Q: What does ωB97X-D3(BJ) give for gaseous TeF4 (name: tellurium tetrafluoride)?
A: The distance from the Te centre to the nearest ligand F atom is 1.845 Å, the longest Te(center)–F(ligand) distance is 1.911 Å, the narrowest F–Te–F angle is 85 deg and the largest F–Te–F bond angle is 163 deg.

Task: estimate the LAK on r²SCAN geometries result for an O atom (bonded to 1 In, 2 Ga and 1 Zn; 3.12 Å from the defect) at an O vacancy holding two H (charge +2; as one H on metal and a hydroxyl; the missing O was bonded to 2 In and 1 Ga; nearest metals In at 2.1 Å, In at 2.4 Å, Ga at 2.4 Å, Ga at 3.2 Å and Zn at 3.5 Å) in amorphous InGaZnO_x (In/Ga/Zn molar ratio 3/1/2) (remark: such values missed their lab check; a learned potential made the glass).
Answer: C_Q (e²qQ/h) of ¹⁷O -2.63 MHz

Q: What does HSE06-D3(BJ)//r²SCAN+rVV10 give for the etch step *OH + *OH → *O + H2O(g) (H2O forming from OH and a neighbouring OH; once the site has reacted with 2 HBr) on unpassivated MgO(100) surface (A_cell = 1.41 nm²) (remark: the initial surface may have a lower form)?
A: The calculated HOMO–LUMO gap of the thin slab before the step, including surface states is 4.34 eV, the vacuum-aligned HOMO level of the starting slab is -7.30 eV and the E_LUMO (slab, before reaction, vs. vacuum) is -2.96 eV.

Q: What does r²SCAN on r²SCAN+rVV10 geometries give for an O atom (in C5CrO5; bonded to C; one of 4 alike) of reacted Cr(CO)6 (split into C5CrO5 (on Al and Ni) and CO (on Ni)) on clean NiAl(110) slab (1.08 nm⁻² coverage) (remark: other products may be lower)?
A: The O Bader charge (ground state) is -1.17 e, the final-state partial charge on O from Bader analysis, including the charge of the core hole is -0.75 e, the Bader electrons gained by the adsorbate upon core-hole creation (overestimates the charge transfer) is 0.81 and the difference between the highest and lowest initial-state O 1s shifts of like atoms is 0.46 eV.

Q: What does PBE0-D3(BJ)//ωB97X-D3(BJ) give for HfF(OH)₃ → HfF(OH)₂ + OH (gas phase) (remark: not checked against measurements)?
A: The bond strength (BDE, 0 K) is 5.52 eV.

Q: What does r²SCAN give for a C3≡Si• dangling bond near the SiO₂/4H-SiC polar-face interfaces, model 3 (0.6 Å into the 4H-SiC from interface 1, the Si face, (0001), of 4H-SiC against SiO2, total charge 0, reaction: Si• + H2 → Si-H + H) (remark: one path at one site in one model; the released atom ends up bonded, not free; the same calculation in HSE06 missed its lab check)?
A: The apparent reaction barrier measured from the isolated neutral dangling bond and gaseous H₂ is 0.58 eV, the EFS relative to neutral DB + H₂(g) is -1.58 eV and the ΔE(∞), reactants and products each at infinite separation is 0.77 eV.

Task: estimate the HSE result for NH2 on S's site in free-standing monolayer 2H-WS2 (remark: not checked against measurements).
Answer: formation energy when neutral (from N2 gas, H2 gas and α-S) 1.76 eV

Q: What does harmonic transition-state theory on RPBE//rev-vdW-DF2 give for decomposition of adsorbed CH₂CO to adsorbed CH₂ and adsorbed CO on the Ru(10-15) surface (remark: the saddle is mainly another motion than the bond's breaking)?
A: The log10(k1/s⁻¹), forward step, T = 200 °C is 11.4, the log10(k1/s⁻¹), forward step, T = 300 °C is 11.8, the log10(k1/s⁻¹), forward step, T = 400 °C is 12.2, the log₁₀(k_−1/s⁻¹), reverse step, per site with θ = 1 for each reacting adsorbate, T = 300 °C is 5.6 and the log10 of the reactive sticking coefficient at 300 °C is 0.0.

Q: What does LAK on r²SCAN geometries give for an O atom (bonded to 2 Ga and 1 Zn; 3.81 Å from the defect) at interstitial H (charge +1; as a hydroxyl; nearest metals Ga at 2.4 Å, Ga at 2.5 Å, Zn at 2.9 Å, Zn at 3.1 Å and Ga at 3.2 Å) in a-InGaZnO₄ (low density, 5.24 g/cc) (remark: such values missed their lab check; a learned potential made the glass)?
A: The C_Q (e²qQ/h) of ¹⁷O is 5.02 MHz.

Q: What does HSE06//r²SCAN+rVV10 give for the reaction 1/2 Br2(g) → Br(surface) on initially unpassivated, dimerized germanium (100) in the buckled p(2×2) structure, after adsorbing 4.7 bromine atoms per nm² (1.28 nm² slab cell) (remark: r2SCAN+rVV10 missed its lab check on metals)?
A: The mean energy of reaction for building up this coverage from zero is -1.75 eV and the mean reaction energy between 3.1 nm⁻² and this coverage is -1.60 eV.

Q: What does r²SCAN-D4//ωB97X-D3(BJ) give for GaH₂(PH₃) → GaH₂ + PH₃ (gas phase) (remark: not checked against measurements)?
A: The bond strength (BDE, 0 K) is 0.59 eV.

Q: What does ωB97X-D3(BJ) give for gaseous GaMe(NiPr2)⁺ (singlet, cation of: (diisopropylamido)(methyl)gallium)?
A: The Ga–C interatomic distance (central atom to ligand) is 1.906 Å, the d(Ga–N) is 1.758 Å and the θ(C–Ga–N) is 180 deg.